First-principles data

KCdP [P4/nmm, No. 129] / HSEsol / formation energy -0.41 eV/atom
B₃O₃F₃ [R3, No. 146] / r2SCAN+D4 / ρ_calc 1.92 g/cm^3
Cs2Al2Sb2O7 [P-3m1] / r2SCAN+rVV10 / ρ_calc 4.52 g/cm^3 / ΔE vs. competing phases -32 meV/atom / E_coh per atom 5.02 eV/atom
BaB₂Se₄ [I4/m, No. 87] / r2SCAN / formation energy -0.81 eV/atom
B₄O₅F₂ [P1, No. 1] / r2SCAN+rVV10 / net magnetization 0.00 μB per atom
coffinite (uranium orthosilicate) / r2SCAN+U / ρ_calc 7.14 g/cm^3 / ΔE vs. competing phases -12 meV/atom; vs expt.: density 7.16 g/cm³ (coffinite)
CaFe2O4 [P21/m] / r2SCAN+U / formation energy -2.15 eV/atom; vs expt.: CaFe2O4 (Pnma): formation enthalpy -363.37 kcal/mol (298 K)
L12 Cu₃Al / r2SCAN / bulk modulus B_0 152 GPa